Calculated properties

| Compound | Space group | System | Method | Remark | Result |
|---|---|---|---|---|---|
| BaCaSi2 | Amm2 | - | r2SCAN | - | bulk modulus 39 GPa |
| Cu1 Ga2 Sr1 | R-3m, no. 166 | - | r2SCAN | - | formation energy -0.38 eV per atom |
| Au1 Ni1 Sn1 | F-43m, no. 216 | 197Au Mössbauer resonance | r2SCAN | - | quadrupole splitting (Au) 0.00 mm/s |
| K2 Mn1 O8 Si3 | P1, no. 1 | - | r2SCAN+U | - | electron density of states mass 0.31 m_e; effective density of conduction states at 300 K 4.4e+18 per cm³; distance to the next conduction band of its spin 2.95 eV; distance to the conduction bottom of the other spin 0.19 eV; hole mass 11 m_e; hole density of states mass 6.5 m_e |
| Au2 Ir1 Sc3 | P4/mmm, no. 123 | - | r2SCAN | - | states at Fermi level with spin-orbit coupling 0.58 per eV per atom |
| Ag2 Ca1 S4 Sn1 | I222, no. 23 | - | r2SCAN+SOC | - | valence spin splitting 0.00 meV; conduction spin splitting 0.00 meV |
| La4BBrCl4 | C2/m | - | r2SCAN+rVV10 | - | mean Bader basin volume (La) 24.2 Å³; mean Bader basin volume (B) 24.7 Å³; mean Bader basin volume (Br) 39.6 Å³; mean Bader basin volume (Cl) 33.2 Å³ |
| Cu2 Ni2 Zn7 | Imm2, no. 44 | - | r2SCAN | - | resistivity times mean free path along worst axis 14.1 ×10⁻¹⁶ Ω m² |
| Au1 Cu2 Pd1 | I4/mmm, no. 139 | - | r2SCAN | - | mean Bader charge (Pd) -0.20 e; mean Bader charge (Cu) 0.31 e; mean Bader charge (Au) -0.42 e |
| Al5 Co4 Zn1 | P4/mmm, no. 123 | - | r2SCAN | - | unscreened plasma energy of free electrons 3.74 eV; least unscreened plasma energy over polarisations 2.11 eV; lowest plasmon 19.20 eV; sunlight absorbed by an opaque piece 43 %; daylight through a 10 nm film 23 %; width of hyperbolic range 0.00 eV |
| Pr4Si2O7Se3 | I41/amd | - | r2SCAN | - | electrons per atom (filled shells, Pr 5d) 1.4; band centre from the valence band top (filled shells, Pr 5d) -3.54 eV; electrons per atom (filled shells, Si 3p) 0.9; band centre from the valence band top (filled shells, Si 3p) -6.10 eV; electrons per atom (filled shells, O 2p) 5.0; band centre from the valence band top (filled shells, O 2p) -4.49 eV |
| LiV2O5 | Pnma | - | r2SCAN+U | - | mean electron effective mass 18.00 electron masses |
| V15Au | Pmmm | - | r2SCAN | - | electrons per atom (filled shells, V 3d) 4.0; band centre from the Fermi level (filled shells, V 3d) -1.41 eV; electrons per atom (filled shells, Au 5d) 9.4; band centre from the Fermi level (filled shells, Au 5d) -6.16 eV |
| Al2 Ga1 La1 | Cmcm, no. 63 | - | r2SCAN | - | interband ε2 (3 eV) 13; interband ε2 (5 eV) 9.9 |
| CdI2-type VCl2 | P-3m1 | - | r2SCAN+U+rVV10 | - | mean Bader charge (V) 1.44 e; mean Bader charge (Cl) -0.72 e |
| Br6 K1 Li1 Zn2 | C2/c, no. 15 | - | r2SCAN+SOC | - | valence spin splitting 0.00 meV; valence spin splitting coefficient α 0.00 eV Å; conduction spin splitting 0.00 meV; conduction spin splitting coefficient α 0.00 eV Å |
| TbHg | Pm-3m | - | r2SCAN | metallic, and in good metals electrons carry most of the heat | electronic thermal conductivity by Wiedemann Franz at 300 K 16 W/(m K); bulk over shear modulus 2.65; longitudinal sound speed 3.08 km/s; transverse sound speed 1.54 km/s; mean sound speed 1.73 km/s; Debye temperature 175 K; minimum lattice thermal conductivity 0.40 W/(m K) |
| C32H36N2O4S2 | P-1, no. 2 | - | r2SCAN+rVV10 | - | mean Bader charge (C) 0.18 e; mean Bader charge (H) 0.03 e; mean Bader charge (O) -1.19 e; mean Bader charge (N) -1.26 e; mean Bader charge (S) 0.28 e |
| C1 Hf2 Zn1 | R3m, no. 160 | - | r2SCAN | - | absorption of a small sphere in water (400 to 700 nm) 21 μm²/μm³; absorption of a small sphere in water (700 to 1350 nm) 6.5 μm²/μm³ |
| Li3FeIrO5 | P-1 | - | r2SCAN+U shifted to the HSE06 gap | - | refractive index at long wavelengths 2.35; electronic permittivity 5.54; refractive index at 589 nm 2.06; birefringence at long wavelengths 0.531; birefringence at 589 nm 0.309; onset of direct absorption at 1 per μm 1.61 eV |
| Au2 Ge1 Si1 Y2 | P-6m2, no. 187 | - | r2SCAN | - | nearest neighbours (Au–Ge) 2.49 Å; nearest neighbours (Au–Si) 2.49 Å; nearest neighbours (Y–Au) 3.16 Å |
| KZn4Sb3O12 | R3 | - | r2SCAN | - | bulk over shear modulus 2.44; longitudinal sound speed 5.89 km/s; transverse sound speed 3.03 km/s; mean sound speed 3.40 km/s; Debye temperature 435 K; minimum lattice thermal conductivity 1.2 W/(m K) |
| Cl5 I2 Mn2 Rb3 | I4/mmm, no. 139 | - | r2SCAN+U+rVV10 | - | formation energy -1.81 eV per atom |
| Cl5 Os1 Tl1 | P-1, no. 2 | - | r2SCAN+rVV10 | - | electron density of states mass 3.1 m_e; effective density of conduction states at 300 K 1.3e+20 per cm³; distance to the next conduction band of its spin 0.09 eV; distance to the conduction bottom of the other spin 0.05 eV; hole mass 3.1 m_e; hole density of states mass 4.2 m_e |